Computed values

[ωB97X-D3(BJ)] gaseous Ga(NH2)(NHtBu)2⁺, doublet, cation of: amidobis(tert-butylamido)gallium: distance from the Ga centre to the nearest ligand N atom = 1.778 Å, largest Ga–N separation between centre and ligand = 2.000 Å, min ∠N-Ga-N = 108 deg, largest angle subtended at Ga by two N atoms = 144 deg